compound; space group; system; functional; remark; result
Sc3Se2S2; C2/m, No. 12; (001) slab; r2SCAN+rVV10; -; E_vac − E_F 4.05 eV
LuTiSbO6; P312, No. 149; -; HSE06; -; enthalpy of formation -2.67 eV per atom
Ti8O13; R-3, No. 148; -; TASK; -; excess of the minimum direct energy gap over E_g (DFT, TASK functional) 0.13 eV
RbMg4As2P; P4/mmm, No. 123; -; a model fitted to full electron-phonon transport (PBEsol, on bands fitted to HSE06's); -; highest direction-averaged electron power factor (PF), modelled by a fit to full matrix elements 6.3 μW/(cm K²)
Mg2GaPN4; Pmn2_1, No. 31; -; derived from AMSET without the carriers' screening of phonons (r2SCAN's bands fitted to HSE06's, with spin-orbit coupling), and from the phonons' Boltzmann equation (r2SCAN); -; dimensionless figure of merit at 600 K, optimised over electron concentration, with the phonon thermal conductivity scaled from 300 K 0.0078
MgCoO2; P2_1/m, No. 11; -; r2SCAN+U; -; enthalpy of formation -2.14 eV per atom
CrTaO4; I4_1md, No. 109; -; r2SCAN+rVV10, with HSE06's ε∞; -; "maximum thickness-mode coupling k_t² for longitudinal bulk acoustic waves 0.2 %; maximum piezoelectric voltage constant g_33 7.0 mV m/N; maximum piezoelectric energy-harvesting FOM (e31,f)²/(ε_0ε_r) 0.8 GPa; highest piezoelectric coupling k² for thickness-shear vibration 0.6 %"
ordered Sc0.25Al0.75N; Pmn2_1, No. 31; -; r2SCAN; -; enthalpy of formation -1.66 eV per atom
Li2ZnSiTe4; I-42m, No. 121; (101) slab; r2SCAN; perhaps lowered by a distortion; surface energy γ 0.47 J/m^2
Y3Rh; Pnma, No. 62; spin-unpolarized; r2SCAN; -; enthalpy of formation -0.51 eV per atom
Al2SnTe; I-42d, No. 122; (211) slab; r2SCAN+rVV10; -; surface energy γ 0.70 J/m^2
Ti5Nb5Ge6; Amm2; -; r2SCAN; -; "density 7.04 g/cc; energy relative to competing phases 61 meV atom⁻¹; atomisation energy per atom 5.54 eV per atom; electronic density of states at the Fermi level N(E_F) 0.60 per eV per atom"
PdCrTiO6; P4_2nm, No. 102; -; r2SCAN+U; -; "mean free path at which the normalized cumulative κ_ph reaches 0.5 at 300 K in r²SCAN+U BTE calculations 37.9 nm; four-phonon contribution to the total scattering rate of heat-carrying phonons at 300 K (BTE, r2SCAN+U) 5.9 %"
Hf5Te4; I4/m, No. 87; (110) slab; r2SCAN; -; E_vac − E_F 3.47 eV
triclinic CuWO4; -; -; Boltzmann equation in r2SCAN+U; without scattering by spins; "ratio of κ_ph along the most conductive direction to that along the least conductive (300 K, Boltzmann equation, r²SCAN+U) 3.22; r2SCAN+U BTE phonon thermal conductivity κ_ph in the direction of poorest heat conduction at 300 K 2.89 W m-1 K-1; average lattice thermal conductivity at 300 K from the Boltzmann transport equation with r2SCAN+U 6.43 W m-1 K-1; average lattice thermal conductivity at 300 K for a grain size of 50 nm (r2SCAN+U) 3.9 W m-1 K-1"
CuMgInTe3; Cm; -; r2SCAN; -; "G 18 GPa; E-modulus 47 GPa"